First-principles data

1. Ba<sub>2</sub>InSbO (space group P2<sub>1</sub>/m): r2SCAN+rVV10 effective mass of electrons 0.22 m_e
2. LuCuS<sub>2</sub> (space group Pnma): DFT (r2SCAN) effective mass of electrons 0.70 m_e